First-principles data

## the reaction C2H2* → 2 CH* on Rh(100)
rev-vdW-DF2 results
remark: not checked against measurements
energy change of the surface reaction, each species adsorbed on its own: -0.55 eV

## fluorinated rutile TiO$_{2}$(110) surface with 5.2 terminal and 5.2 bridging F atoms per nm², etch step *TiF2 + *O + HF(g) + H2O(g) → *TiF2-F + *O-H + H2O(g) (HF splitting its H-F bond over TiF2 and O, with H2O as the proton's relay), site with one Ti having initial d(Ti–O) = 1.86, 1.90, 1.90, 2.02 Å and d(Ti–F) = 1.97, 1.97 Å, cell area 1.15 nm²
ωB97M-V//r²SCAN+rVV10 results
remark: not checked against measurements; sensitive to the slab's thickness; the product is barely a minimum; the surface is metastable, as it has a lower form
reaction energy before product desorption, relative to the separated reactants: -0.03 eV

## the aqueous reaction Si(OH)2(OSiH3)(C(CH3)3) + H3PO4 → Si(OH)2(C(CH3)3)(OP(O)(OH)2) + SiH3(OH), undissociated molecules at 1 mol/L in pure water, no explicit solvent
LC-ωPBE-D3(BJ)/SMD//B3LYP-D4 results
remark: checked against only a few measurements
ΔG of reaction (25 °C): 6.4 kJ mol⁻¹

## amorphous SiO2 with 4.1 OH per nm², reaction O-Si(OMe)3* + H2O → O-Si(OH)(OMe)2* + MeOH (co-reactant's ligand exchange; following O-H* + Si(OMe)4 → O-Si(OMe)3* + MeOH; the grafted Si is bonded to one O of the surface), 1.45 nm² cell
r²SCAN+rVV10 results
remark: this method missed its lab check on barriers; a higher saddle may lie on the way; one patch of a glass that a learned potential made
E$_{a}$ (relative to the adsorbed state): 0.98 eV
TS energy vs. separated reactants: 0.46 eV
reverse activation barrier measured from the adsorbed final state: 0.60 eV